DFT results

Compound & Case & Theory & Remark & Result \\
\hline
α-cristobalite SiO2(101) with 4.9 single silanols per nm² & C atom (in C8H21HfN2S; bonded to 3 H and C; one of 4 alike) of the adsorbed product of the step O-Hf(NEt2)3* + H2S → O-Hf(NEt2)2(SH)* + HNEt2 (earlier: Hf(NEt2)4 binds at O-H and loses NEt2 as HNEt2), coverage 0.61 per nm² & PBEsol ΔSCF on r2SCAN+rVV10 geometries & not checked against measurements; the product may have lower forms & core-level C 1s binding-energy shift (relative to C bonded to 3 H and C in gaseous Hf(NEt2)4) -0.12 eV \\
hydroxylated monoclinic HfO$_2$($\bar{1}$11) surface (2.3 terminal OH/nm², 2.3 bridging OH/nm²) & C atom (in C3H9HfNO; bonded to 3 H and N) of the adsorbed product of the step (O)2Hf(NEtMe)2* + H2O → (O)2Hf(NEtMe)(OH)* + HNEtMe (earlier: Hf(NEtMe)4 binds at O-H and loses NEtMe as HNEtMe, then the grafted group loses NEtMe as HNEtMe to another O-H), θ = 0.76 nm⁻² & PBEsol ΔSCF on r2SCAN+rVV10 geometries & not checked against measurements; the product may have lower forms & core-level C 1s binding-energy shift (relative to C bonded to 3 H and N in gaseous Hf(NEtMe)4, a mean over 4 such atoms) -0.19 eV \\
α-Al$_2$O$_3$ (0001) (hydroxylated, bridging OH: 15.3 nm⁻²) & C atom (in a molecule with no bond to the surface; bonded to H, 2 C and Hf; one of 8 alike) of intact adsorbed Hf(MeCp)2Me(OMe), θ = 0.73 nm⁻² & PBEsol ΔSCF on r2SCAN+rVV10 geometries & not checked against measurements & core-level C 1s binding-energy shift (relative to C bonded to H, 2 C and Hf in gaseous Hf(MeCp)2Me(OMe), a mean over 8 such atoms) -0.80 eV \\